Calculated properties

CrRh4AuGa2 (P4/mmm) by r²SCAN -> Drude plasma frequency 3.13 eV, v$_F$,rms 3.84 ×10⁵ m/s, interconnect figure of merit ρλ 20.6 ×10⁻¹⁶ Ω m², minimum plasma energy ħω_p 2.23 eV, ω$_p$,max 3.49 eV, resistivity scaling figure of merit ρλ for the best axis 17.3 ×10⁻¹⁶ Ω m²
Li4CuAuSb2 (P-4m2) by r²SCAN -> DOS at E$_F$ with SOC 0.006 per eV per atom
GaLaF$_6$ (Fm$\bar{3}$m) by r²SCAN -> number of 4p electrons per gallium atom in filled states 0.5, barycentre of the filled part of the Ga 4p band referenced to the valence band edge E$_v$ -2.60 eV, number of 2p electrons per fluorine atom in filled states 5.5, barycentre of the filled part of the F 2p band referenced to the valence band edge E$_v$ -1.04 eV
PdNiNb (Pmmn) by r²SCAN -> reflection dip wavelength λ$_{dip}$ 480 nm, reflectance at the dip minimum 54 %
Rh$_7$Ge (Fm$\bar{3}$m) by r²SCAN -> reflection dip wavelength λ$_{dip}$ 400 nm, reflectance at the dip minimum 59 %
BiInCa (Cmcm) by r2SCAN+rVV10 -> Drude plasma frequency 1.17 eV, v$_F$,rms 5.33 ×10⁵ m/s, interconnect figure of merit ρλ 204 ×10⁻¹⁶ Ω m², minimum plasma energy ħω_p 0.77 eV, ω$_p$,max 1.64 eV, resistivity scaling figure of merit ρλ for the best axis 108 ×10⁻¹⁶ Ω m²
Cr$_2$K$_2$HAsO$_{10}$ (P3$_2$21) by r2SCAN shifted to the HSE06 gap -> E$_{onset}$ (direct absorption, α = 1/μm) 4.41 eV, calculated absorption onset energy minus bandgap 0.03 eV, E$_{onset}$ (direct absorption, α = 10/μm) 4.59 eV, direct optical absorption coefficient α at λ = 589 nm 0.00 per μm, ideal solar cell efficiency for a 0.5 μm thick absorber with direct absorption only 0.0 %
PaRb$_2$F$_6$ (P4$_2$/mnm) by r²SCAN -> formation energy from the elements -3.65 eV per atom
InBF4 (Pnma) by r²SCAN -> B/G 3.95, longitudinal sound velocity v$_L$ 2.63 km s⁻¹, transverse elastic wave velocity v$_t$ 1.14 km s⁻¹, average sound velocity 1.29 km s⁻¹, characteristic Debye temperature Θ 154 K, amorphous limit of the lattice thermal conductivity 0.44 W m-1 K-1
Ga$_2$CuAc$_3$O$_9$ (P$\bar{3}$m1) by HSE06 -> calculated minimum vertical gap between the valence and conduction bands 2.33 eV, calculated E$_{gap}$ with SO coupling 1.96 eV
SnInRh$_4$Ba$_2$ (P$\bar{3}$m1) by r²SCAN -> stiffness matrix element C$_{11}$ 168 GPa, stiffness matrix element C$_{12}$ 83.7 GPa, stiffness matrix element C$_{13}$ 24.1 GPa, stiffness matrix element C$_{33}$ 89.8 GPa, stiffness matrix element C$_{44}$ 10.9 GPa, stiffness matrix element C$_{14}$ -2.0 GPa
Sr2Mg5As3N2 (I4/mmm) by r²SCAN -> number of 4s electrons per arsenic atom in filled states 1.8, As 4s-band center vs. E$_F$ (occupied states) -9.61 eV, number of 4p electrons per arsenic atom in filled states 4.8, As 4p-band center vs. E$_F$ (occupied states) -1.36 eV, number of 2p electrons per nitrogen atom in filled states 5.0, N 2p-band center vs. E$_F$ (occupied states) -2.11 eV
monoclinic ScSr$_2$SbO$_6$ by HSE06 -> calculated minimum vertical gap between the valence and conduction bands 5.71 eV, calculated E$_{gap}$ with SO coupling 5.71 eV, calculated lowest direct energy gap with spin–orbit effects 5.71 eV
Mo$_5$WNb$_6$ (Immm) by r²SCAN -> reflectivity for light of wavelength 450 nm 57 %, reflectivity for light of wavelength 550 nm 53 %, reflectivity for light of wavelength 633 nm 57 %, reflectivity for light of wavelength 650 nm 59 %
C$_{10}$H$_{10}$F$_2$S$_2$ (P$\bar{1}$) by r2SCAN+rVV10 -> electron effective mass m* 5.60 m0
Ag$_4$SF$_2$ (P2/m) by r²SCAN -> real relative permittivity (n² − k²) at 633 nm 3.8, imaginary part of the dielectric function at 633 nm 3.6
AlIrCoMg (F$\bar{4}$3m) by r²SCAN -> AFM–PM transition temperature T$_N$ 470 K, mean-field transition temperature T$_{MF}$ 632 K, Θ$_{CW}$ -497 K, spin-wave bandwidth 375 meV, spin-wave velocity v$_{sw}$ (maximum) 190 km s⁻¹
IrLi$_8$O$_6$ (R$\bar{3}$) by r²SCAN -> stiffness matrix element C$_{11}$ 167 GPa, stiffness matrix element C$_{12}$ 106 GPa, stiffness matrix element C$_{13}$ 67.2 GPa, stiffness matrix element C$_{33}$ 176 GPa, stiffness matrix element C$_{44}$ 50.8 GPa, stiffness matrix element C$_{14}$ -1.5 GPa
AlCuLaCa (F$\bar{4}$3m) by r²SCAN -> unscreened Drude plasma frequency ħω_p 4.10 eV, energy of the lowest plasmon mode 11.51 eV, solar absorptivity of the opaque material 43 %, daylight transmittance of a 10 nm film 22 %, mean imaginary dielectric constant ε₂ due to interband transitions at wavelengths of 800 to 2500 nm 25
Rb2SiTe2S (P-1) by r2SCAN+rVV10 -> number of 4p electrons per rubidium atom in filled states 6.0, barycentre of the filled part of the Rb 4p band referenced to the valence band edge E$_v$ -10.79 eV, number of 3p electrons per silicon atom in filled states 2.3, number of 5s electrons per tellurium atom in filled states 1.8, barycentre of the filled part of the Te 5s band referenced to the valence band edge E$_v$ -9.85 eV, number of 5p electrons per tellurium atom in filled states 4.8
Pd$_3$MgCa$_4$ (I4/mcm) by r²SCAN -> mean imaginary dielectric constant ε₂ due to interband transitions at wavelengths of 800 to 2500 nm 39
DGG garnet by r²SCAN -> number of 2p electrons per oxygen atom in filled states 4.9, barycentre of the filled part of the O 2p band referenced to the valence band edge E$_v$ -1.77 eV
IrFeMnTa (F$\bar{4}$3m) by r²SCAN -> σ$_{abs}$/V for a small spherical nanoparticle in water at λ = 400–700 nm 9.9 μm²/μm³, σ$_{abs}$/V for a small spherical nanoparticle in water at λ = 700–1350 nm 3.7 μm²/μm³
BiPt$_2$Pd$_9$ (P4/mmm) by r²SCAN -> formation energy from the elements -0.09 eV per atom